Simulation summary

| Compound | Space group | Case | Method | Remark | Result |
|---|---|---|---|---|---|
| YMn2GeSi | - | (100) film, about 8 Å thick, with Cr for the outermost Mn | hybrid DFT (HSE06) | - | average DOS within approximately ±0.2 eV of the Fermi level 0.448 states/eV per atom; spin polarization near the Fermi level 12.36 %; largest local spin magnetic moment μ_spin 3.620 μ_B |
| Nb-Rh-Ni compound NbRhNi | Amm2, #38 | (010)-oriented surface, slab thickness = 3.6 Å | DFT (r2SCAN) | - | average nearest-neighbor distance ⟨d_NN⟩ 2.416 Å; extent of the slab's atomic coordinates along the surface normal 2.698 Å; shortest interatomic distance 2.337 Å |
| scandium vanadium iron oxide (Sc4V3FeO12) | P-1, #2 | - | hybrid DFT (HSE06) | doubtful | calculated E_g 1.5 eV |
| potassium trisulfide (K2S3) | Cmc2_1, #36 | (100)-oriented surface, slab thickness = 14.3 Å | hybrid DFT (HSE06) | - | calculated direct band gap 2.512 eV |
| (001)-oriented MnP-type platinum silicide surface | - | slab thickness = 8.9 Å | DFT (LDA) | doubtful: it includes the strain energy of another functional's geometry | surface energy per unit area 1.8 J/m² |
| lithium vanadium fluoride (Li2VF6) | P4_2/mnm, #136 | neutral interstitial Li, 36-atom host supercell | PBEsol+U | doubtful | calculated widest band gap in the vicinity of the Fermi level 1.538 eV |
| Co-Pd-Al compound CoPd2Al3 | P4/mmm, #123 | (101)-oriented surface, slab thickness = 11.1 Å | DFT (r2SCAN) | - | calculated E_g 0.0 eV |
| Ba-Pt compound BaPt3 | R-3m, #166 | (11-20)-oriented surface, slab thickness = 9.1 Å | r²SCAN+SOC | - | average DOS within approximately ±0.2 eV of the Fermi level 0.772 states/eV per atom |
| GaGe2Sb | I-42d, #122 | - | hybrid DFT (HSE06) | doubtful | calculated direct band gap 0.298 eV |
| Fe5Pt4Ni | Pmmm | (110) surface, 4.3 Å film | DFT-PBEsol | doubtful | spin polarization near the Fermi level -69.93 % |
| magnesium zinc oxide (Mg5Zn3O8) | P2/m, #10 | Ag on the Mg site (site 3 of 3), on 1 of 10 sublattice sites | r²SCAN-L | doubtful: it includes the strain energy of another functional's geometry | ΔE_sub 6.5 eV |
| Pb4Sn3S6Se | Cm, #8 | Au on the Pb site (site 1 of 4), on 1 of 12 sublattice sites | DFT (r2SCAN) | doubtful: the cells may differ in a second way, such as a distortion that only some of them made, so their differences needn't come from the stated change | ⟨d_NN⟩ (dopant site, 6-fold coordination) 2.907 Å |
| V3Ru | Cmcm | (001) surface, 10.4 Å film | r²SCAN+SOC | - | work function φ 4.7 eV |
| SrGe2I6 | C2/m, #12 | free-standing 2D crystal, 1 monolayer | r²SCAN+rVV10 | - | average nearest-neighbor distance ⟨d_NN⟩ 3.032 Å; thickness between the outermost atoms 3.724 Å; a 4.374 Å; unit-cell parameter b 22.99 Å |
| Ir-Pt-Sn compound IrPtSn4 | P4/mmm, #123 | Ni on the Ir site, on 1 of 4 sublattice sites | hybrid DFT (HSE06) | - | ΔE_sub 0.9 eV |
| GaAl3AsP2Bi | Cm, #8 | - | vdW-DF2 | - | G_H 35.16 GPa; Hill Young's modulus E_H 86.12 GPa; maximum zone-centre phonon frequency ω_max of the modelled cell 360.0 1/cm; Poisson's ratio (Hill) 0.225; isotropic aggregate V_P 4.969 km/s; speed of sound (shear waves, polycrystal) 2.960 km/s |